Calculated properties

DFT (r2SCAN) predicts that In1 Lu1 Pt1 (space group P$\bar{6}$2m) (remark: metallic, and in good metals electrons carry most of the heat) has an electronic thermal conductivity κ$_{e}$ at room temperature estimated using the Wiedemann-Franz law of 21 W/(m·K), a K/G of 2.94, a longitudinal elastic wave velocity (v$_{l}$) of 3.64 km s⁻¹, a transverse acoustic velocity of 1.76 km s⁻¹, a mean sound velocity v$_{m}$ of 1.98 km s⁻¹, a Debye characteristic temperature of 214 K and a minimal lattice thermal conductivity (k$_{min}$) of 0.53 W/(m·K).

DFT (r2SCAN) gives Ag1 Sn1 Sr1 Y1 (space group F$\bar{4}$3m) an imaginary part of the dielectric constant due to interband transitions at 3 eV of 12 and an imaginary part of the dielectric constant due to interband transitions at 5 eV of 6.2.

DFT (r2SCAN) gives B1 La2 Pt6 Zn1 (space group R$\bar{3}$m) a CIELAB lightness L* of 79, a CIELAB a* (+ red, − green) of -5, a yellowness (b*) of 4 and a CIELAB chroma C* of 6.

r²SCAN+U+rVV10 predicts that Br8 Fe7 O18 Sb10 (space group P$\bar{1}$) has a heat of formation of -1.4 eV/atom.

DFT (r2SCAN) predicts that P2 Ra1 Tc2 (space group I4/mmm) has a Ra 6d partial density of states at the Fermi level per eV per Ra atom of 0.12, a Tc 4d partial density of states at the Fermi level per eV per Tc atom of 1.23 and a P 3p partial density of states at the Fermi level per eV per P atom of 0.16.

DFT (r2SCAN) predicts that Ba3 Sn3 Zn1 (space group C2/m) has a shear modulus of 20.1 GPa, an E of 49.9 GPa, a Poisson's coefficient ν of 0.24, a D$_{calc}$ of 5.61 g cm⁻³, a B of 32.4 GPa and a universal anisotropy of 0.39.

DFT (r2SCAN) predicts that In3 Pd2 Sr4 (space group C2/m) has an elastic modulus c$_{11}$ of 39.5 GPa, an elastic modulus c$_{12}$ of 32.7 GPa, an elastic modulus c$_{13}$ of 18.6 GPa, an elastic modulus c$_{22}$ of 62.4 GPa, an elastic modulus c$_{23}$ of 28.4 GPa and an elastic modulus c$_{33}$ of 48.8 GPa.

r²SCAN+U gives Ba3 Mo2 O9 Zn1 (space group C2) an elastic modulus c$_{46}$ of -15.3 GPa.

DFT (r2SCAN) predicts that Hf1 Ru4 Ti3 (space group Pmmm) has an electric field gradient V$_{zz}$ at Hf of -1.69 ×10²¹ V/m², a Hf quadrupolar asymmetry parameter η$_{Q}$ of 0.09, an absolute value of eQV_zz/h at the hafnium nucleus of 138 MHz and a highest NQR transition frequency for Hf of 29.5 MHz.

r²SCAN+rVV10 gives Br6 La1 Na1 Pb1 (space group P$\bar{3}$1c) a volume of 34 Å3/atom.

r²SCAN + spin-orbit coupling predicts that Ba4CuNb3O12 (space group Im-3m) has a hole-band spin splitting of 0.00 meV, a linear spin-splitting coefficient for holes of 0.00 eV Å, a split-off gap in the conduction band of 0.098 eV, a conduction-band spin splitting of 0.00 meV and a linear spin-splitting coefficient of the conduction band of 0.00 eV Å.

r²SCAN+U predicts that Cu2 F2 H3 K1 O8 P2 (space group C2/m) has an absolute value of eQV_zz/h at the copper nucleus of 111 MHz, a highest NQR transition frequency for Cu of 55.9 MHz, an electric field gradient V$_{zz}$ at P of 8.76 ×10²¹ V/m², a P quadrupolar asymmetry parameter η$_{Q}$ of 0.22, an electric field gradient V$_{zz}$ at F of 16.8 ×10²¹ V/m² and a F quadrupolar asymmetry parameter η$_{Q}$ of 0.03.

DFT (r2SCAN) predicts that YCr2Si2 (space group I4/mmm) has an elastic modulus c$_{11}$ of 157 GPa, an elastic modulus c$_{12}$ of 75.9 GPa, an elastic modulus c$_{13}$ of 56.0 GPa, an elastic modulus c$_{33}$ of 220 GPa, an elastic modulus c$_{44}$ of 89.5 GPa and an elastic modulus c$_{66}$ of 73.0 GPa.

r²SCAN+rVV10 gives Mn1 Se6 Ti2 Tl2 (space group C2/m) a DOS effective mass m$_{d}$* of the conduction band of 1.5 m₀, an effective density of states for electrons at room temperature of 4.5e+19 per cm³, an E(next same-spin CB) − E(lowest CB) of 0.02 eV, an energy separation to the opposite-spin conduction band minimum of 0.09 eV, an effective mass (holes) of 0.46 m₀ and a m$_{dh}$* of 0.98 m₀.

r²SCAN+rVV10 gives Ge1 Sr3 Te4 (space group Pmn2$_{1}$) a Ge 4s electron count per atom (filled states) of 1.9, a centre of gravity of the occupied Ge 4s states with respect to the top of the valence band of -6.66 eV, a Ge 4p electron count per atom (filled states) of 2.1, a Te 5s electron count per atom (filled states) of 1.8, a centre of gravity of the occupied Te 5s states with respect to the top of the valence band of -10.00 eV and a Te 5p electron count per atom (filled states) of 5.1.

r²SCAN+U gives Cl2 F4 Mo1 Rb2 (space group C2/m) a ⟨q$_{Bader}$⟩(Rb) of 0.90 e, a ⟨q$_{Bader}$⟩(Mo) of 2.47 e, a ⟨q$_{Bader}$⟩(Cl) of -0.69 e and a ⟨q$_{Bader}$⟩(F) of -0.72 e.